Calculated properties

When the (010) surface of BaScCuSe3 (space group P21/m) (6.0 Å film) is calculated with HSEsol, the calculated E_gap is 1.81 eV.
When TaZn₃ (space group #194) is calculated with PET-MAD-S 1.6 (machine-learned potential), the formation energy from the elements is -0.06 eV per atom.
When RhIn₂ (space group #140) is calculated with DFT (PBEsol), the elastic constant C33 is 159.8 GPa, the elastic constant C44 is 46.72 GPa, the isotropic Poisson ratio (VRH) is 0.314, the polycrystalline longitudinal elastic wave velocity vl is 3.981 km/s, the shear sound speed (polycrystalline) is 2.072 km/s and the Debye temperature ΘD from the average sound velocity is 256.5 K.
When As substituting for Si (site 3 of 3) in La2MnIr3Si4 (space group C222) (1 in 12) is calculated with HISS, the near-Fermi-level density of states (DOS, window half-width ≈ 0.4 eV) is 0.413 states/eV per atom, the spin polarisation near the Fermi level is 0.98 %, the total spin magnetic moment of the cell is 11.77 Bohr magnetons and the maximum local spin moment is 4.063 Bohr magnetons.
When La₂RuIr₃(101̄0) surface (space group #194) (4.7 Å thick film) is calculated with r2SCAN meta-GGA, the vacuum work function is 2.58 eV.
We ran DFT (PBEsol) on B₃PAsSb(010) surface (space group #8) (6.8 Å thick film) and found that its electron affinity is 4.88 eV.
We ran r2SCAN+SOC on Hf₃Zr₆N (space group #36) and found that its volume per atom is 21.2 Å3/atom.
When a film, in (001) orientation, of LiYbO₂ (thickness ≈ 7 Å, Y substituted for the outermost Yb) is calculated with DFT (PBEsol) (remark: 4f levels left out), the valence band maximum below the vacuum level is 4.64 eV.
When P substituting for O (site 2 of 3) in ScAu3O6 (space group P-1) (5.56% P) is calculated with r2SCAN meta-GGA, the total spin magnetic moment of the cell is 1 Bohr magnetons and the maximum local spin moment is 0.353 Bohr magnetons.
When a Pt dopant on a Pd site in Ir₅Pd (space group #164) (dopant: Pt, 25%) is calculated with DFT-LDA, the near-Fermi-level density of states (DOS, window half-width ≈ 0.4 eV) is 1.043 states/eV per atom.
When an I dopant on a Se site in Sc₅PSe₄ (space group #87) (site fraction 1/12) is calculated with DFT (PBEsol), the near-Fermi-level density of states (DOS, window half-width ≈ 0.4 eV) is 0.523 states/eV per atom.
We ran DFT (PBEsol) on NbRu3Co2Al4 (space group P4mm) and found that its bulk modulus is 208 GPa.
When a Sn dopant on an Al site (5-fold site) in BaZnAl₃ (space group #107) (site fraction 1/15) is calculated with r2SCAN meta-GGA, the near-Fermi-level density of states (DOS, window half-width ≈ 0.4 eV) is 0.316 states/eV per atom.
When an Y dopant on a Sr site in SrAuP (space group #198) (site fraction 1/8) is calculated with HSE06 hybrid DFT (remark: doubtful: it includes the strain energy of another functional's geometry), the substitutional energy is 0.34 eV.
When Ag₆Al(001) surface (space group #12) (18.8 Å thick film) is calculated with r2SCAN+D3(BJ)-ATM, the E_surf is 1.33 J/m².
We ran GW (G₀W₀@HSE06) on MgAl₂SeS₃ (space group #8) and found that its calculated E_gap is 4.49 eV.
We ran HISS on a Cu dopant on a Co site in C15 TiCo₂ (site fraction 1/16) and found that its near-Fermi-level density of states (DOS, window half-width ≈ 0.4 eV) is 0.746 states/eV per atom.
When the (11-20) surface of CsIrS2 (space group P63/mmc) (5.6 Å film) is calculated with DFT (PBEsol), the vacuum work function is 3.04 eV.
When Fe₃Si₄ (space group #12) is calculated with r2SCAN meta-GGA, the near-Fermi-level density of states (DOS, window half-width ≈ 0.2 eV) is 0.441 states/eV per atom, the spin polarisation near the Fermi level is -21.02 % and the maximum local spin moment is 1.948 Bohr magnetons.
When La₃Ir₂PtSn₃(101̄0) surface (space group #189) (19.4 Å thick film) is calculated with r2SCAN meta-GGA, the near-Fermi-level density of states (DOS, window half-width ≈ 0.2 eV) is 0.502 states/eV per atom.
When Fe₅Ga (space group #12) is calculated with DFT (PBEsol), the near-Fermi-level density of states (DOS, window half-width ≈ 0.2 eV) is 0.678 states/eV per atom, the spin polarisation near the Fermi level is 5.78 % and the maximum local spin moment is 2.284 Bohr magnetons.
When Hf substituting for Al in B2 RuAl (space group Pm-3m) (1 in 16) is calculated with AM05 (remark: doubtful: it includes the strain energy of another functional's geometry), the substitutional energy is -0.41 eV.
When La4HF3Cl8 (space group Imm2) is calculated with rVV10, the volume per atom is 23.7 Å3/atom.
We ran SCAN on TiSiC₂ (space group #26) and found that its directionally averaged hole effective mass (harmonic mean) is 0.544 m_0.
We ran r2SCAN meta-GGA on the (10-10) surface of delafossite CuGaO2 (space group R-3m) (4.3 Å film) and found that its vacuum work function is 5.50 eV.
We ran r2SCAN+SOC on W₃MoSi₂C₆ (space group #156) and found that its near-Fermi-level density of states (DOS, window half-width ≈ 0.4 eV) is 0.456 states/eV per atom.
We ran r2SCAN meta-GGA on the (100) surface of VPd7 (space group I4/mmm) (9.7 Å film) (remark: doubtful) and found that its average nearest-neighbor distance is 2.653 Å, its film thickness (nucleus to nucleus) is 7.880 Å and its minimum atomic pair distance r_min is 2.568 Å.
We ran DFT (PBEsol) on a Bi dopant on a Sb site (5-fold site) in La₂Pd₄AgSb₃ (space group #21) (site fraction 1/9) and found that its substitutional energy is 0.73 eV.
We ran r2SCAN meta-GGA on the (110) surface of SbPS4 (space group C2221) (10.9 Å film) (remark: doubtful: the cells may differ in a second way, such as a distortion that only some of them made, so their differences needn't come from the stated change) and found that its electron affinity is 4.07 eV.
We ran DFT (PBEsol) on TaIr₂Ga(100) surface (space group #139) (6.0 Å thick film) and found that its E_surf is 2.85 J/m².
When CaNd₂Ni₄Ga₂ (space group #12) is calculated with DFT (PBEsol), the magnetic moment per atom is 0.75 μB/atom.
We ran HSE06 hybrid DFT on La₂SnGe₂ (space group #127) and found that its near-Fermi-level density of states (DOS, window half-width ≈ 0.4 eV) is 0.331 states/eV per atom.